DFT results

r2SCAN+rVV10 gives the band of the C-C stretch of CH bonded to two C and Ru (mixed with the bend of CH bonded to two C and Ru; the higher in wavenumber of 2 such; one mode per cell) at the reacting site after the step O-H* + Ru(EtCp)(dmpd) → O-Ru(EtCp)* + Hdmpd (dmpd = 2,4-dimethylpentadienyl) on hydroxylated (101) face of α-cristobalite SiO₂ with 4.9 OH nm⁻² present as single silanols (in-plane cell area of 1.6 nm²) (remark: the product may have lower forms) a relative contribution of the named vibration to the band of 32 %.
HSE06 ΔSCF on r2SCAN+rVV10 geometries gives a surface Hf atom (bonded to 4 O and 2 F, and to Cl of the adsorbate; 1.1 Å below the adsorbate-free surface's top heavy atom) beside intact adsorbed TiCl4 on monoclinic HfO₂(001) after fluorination, with 7.6 F atoms/nm² in bridge sites (adsorbed at a surface density of 0.95 × 10¹⁴ per cm²) (remark: its lab check passed, but had no case like this; one of several forms of this termination; the surface is metastable, as it has a lower form; less sure for a transition metal in a compound) a Hf 4f7/2 binding energy shift relative to the substrate peak of 0.53 eV.